Computed values

- platinum(IV) selenide (0001) (R-3m, #166), terminated by Se over Pt, from the bulk band edges: HSE electron affinity 4.6 eV